| compound | space group | system | method | remark | result |
|---|---|---|---|---|---|
| TiN | Fm-3m | ordered alloy with Cl on 1 of 8 N sites, neutral Ti8N7Cl cell of symmetry Fm-3m, in tension along [100], other stresses relaxed | PBEsol | not checked against measurements; earlier instabilities weren't tested; the pure host has one before its peak | tensile σ$_{ideal}$ (first true-stress peak) 27.7 GPa; engineering strain at the peak of the tensile stress–strain curve 15 %; ideal tensile strength change (σ$_{alloy}$ − σ$_{host}$)/σ$_{host}$ -16.6 % |
| non-crystalline In-Zn oxide of metal composition In:Zn = 1:1 | - | In atom (bonded to 5 O; 3.54 Å from the defect) at interstitial H (charge -1; as H on metal; nearest metals Zn at 1.7 Å, Zn at 1.8 Å, Zn at 2.8 Å, Zn at 3.1 Å and In at 3.5 Å) | LAK on r2SCAN geometries | such values missed their lab check, which had only other elements; a learned potential made the glass; usually not the lowest form at this charge | C_Q(¹¹⁵In) 206 MHz |
| thermal ALD of TiSi2 on Si/Ti-terminated C54-TiSi2(131) (axes a < b < c) from TiI4, then SiCl4, then H2 | - | doses: 10 Pa for 2 s then 100 Pa for 10 s then 100 Pa for 10 s, with 5 s purges | a mean-field microkinetic model on r2SCAN+rVV10//rev-vdW-DF2 (worse than guessing on published processes) | this model missed its lab check; some by-products' volatility is assumed; no growth of TiSi2; that may be false, as this functional puts deposition too far uphill; not yet steady | net Si atom uptake per ALD cycle at 300 °C -0.0088 atoms/nm²; net Ti atom uptake per ALD cycle at 300 °C 0.00 atoms/nm² |
| In-Ga-Zn oxide (amorphous, 4:1:1 metal atomic ratio) | - | In atom (bonded to 6 O; 3.09 Å from the defect) at interstitial H (charge -1; as H on metal; nearest metals In at 1.8 Å, In at 3.1 Å, In at 3.4 Å, In at 3.5 Å and In at 3.5 Å) | r2SCAN | such values missed their lab check, which had only other elements; a learned potential made the glass; usually not the lowest form at this charge | C_Q(¹¹⁵In) 258 MHz; EFG tensor asymmetry 0.45 |
| gaseous GeN | - | name: germanium mononitride | binary-encounter-Bethe (BEB) theory on G0W0 levels//ωB97X-D3(BJ) | not checked against measurements | total electron-impact ionization cross section at 10 eV 0.0412 Å²; total electron-impact ionization cross section at 12 eV 0.567 Å²; total electron-impact ionization cross section at 15 eV 1.46 Å²; total electron-impact ionization cross section at 20 eV 2.85 Å²; total electron-impact ionization cross section at 30 eV 4.49 Å²; total electron-impact ionization cross section at 50 eV 5.60 Å² |
| antipolar o-HfO$_2$ (Pbca) with 3.12% of cation sites occupied by La and 3.12% by P | - | stress-free, one quasi-random Hf30LaPO64 cell | r2SCAN+rVV10 | not checked against measurements | computed VBM–CBM gap (counting any defect levels) 4.45 eV |
| freestanding (001)-oriented Hf$_{0.5}$Zr$_{0.5}$O$_2$ thin film 6 cation layers thick, cut from the ferroelectric orthorhombic Pca2_1 phase | - | polar axis c, Hf and Zr in alternate planes, 1×2 cell, with 2 × (OH⁻ added on the positive face and H⁺ added on the negative face), doped with 2 Ga for Hf and 1 O vacancy per 53 Å² cell, dopants in the outermost cation layer at the polarization's positive face | r2SCAN on r2SCAN+rVV10 geometries | not checked against measurements | dopant solution energy per Ga atom, β-Ga$_2$O$_3$ consumed and monoclinic HfO$_2$ released 0.072 eV per Ga |
| bare Ir(111) | - | ordered monolayer of the phosphonic acid C18H39O3P (R-PO(OH)2 → RPO3H* + ½ H2, R = octadecyl) | optB88-vdW on rev-vdW-DF2 geometries | not checked against measurements; a thicker slab probably binds a little more strongly; a small difference, which magnifies errors; at one density or more, a proton has passed between the heads, so the equation gives their average form | ΔE per added molecule (3.93 → 4.49 molecules/nm², ΔE < 0 favorable) -2.4 eV; ΔE per added molecule (4.49 → 5.24 molecules/nm², ΔE < 0 favorable) -2.9 eV |
| bare wurtzite ZnO(10-10) surface | - | B atom (in BCl2; bonded to 2 Cl, and to O of the surface) of reacted BCl3 (split into BCl2 (on O and Zn) and Cl (on Zn)), coverage 0.75 per nm² | r2SCAN ΔSCF on r2SCAN+rVV10 geometries | not checked against measurements; other products may be lower | ΔBE_initial(B 1s) vs. B bonded to 3 Cl in BCl$_3$(g) -0.09 eV |
| anatase TiO2 | I41/amd | S migration by the vacancy mechanism, path: the lowest for long-range travel, on O's site, paired with a vacancy of O, charge +2 | PBEsol | a rival form or path lies close; not checked against measurements | activation volume for migration (positive when the barrier increases with pressure) 3.5 Å3; dE_m/dε for in-plane biaxial strain, (001) plane (ε > 0 in tension) 41 meV/%; smallest signed change in migration barrier per unit tensile strain over all orientations, uniaxial stress along [100] -39 meV/%; highest change in migration barrier per unit tensile strain over all orientations, uniaxial stress along [100] 73 meV/% |
| outward diffusion of O at the Si/Ti-terminated Ti5Si3(0001) surface | - | the most weakly bound atom of an adsorbed layer of 10.4 O atoms/nm² (5 per cell), with the others left on the surface, from its most stable site 2.15 to 4.3 Å deep to that up to 2.15 Å deep | r2SCAN+rVV10 on rescaled rev-vdW-DF2 geometries | not checked against measurements; the slab may have a lower magnetic state | overall activation barrier E$_a$ (not ZPE-corrected) 2.88 eV |
| ordered Hf$_{0.5}$Zr$_{0.5}$O$_2$ | Pc, no. 7 | Sc-Ta pair (ScHf–TaHf), an ordered alloy, in its lowest form at each charge | HSE06 | the supercell may bias an open shell's anisotropy; not checked against measurements | ε(0/-1) − E$_{VBM}$ at ΔV/V = -1.5% (hydrostatic) 4.889 eV; ε(0/-1) − E$_{VBM}$ at ΔV/V = +1.5% (hydrostatic) 4.796 eV; defect level E(0/-1) − E$_v$, (001) biaxial strain of -2% 4.889 eV; defect level E(0/-1) − E$_v$, (001) biaxial strain of +2% 4.816 eV; Fermi level above E$_V$ at which the stable charge state changes between 0 and -1, at -1% strain under uniaxial stress along [100] 4.810 eV; Fermi level above E$_V$ at which the stable charge state changes between 0 and -1, at +1% strain under uniaxial stress along [100] 4.866 eV |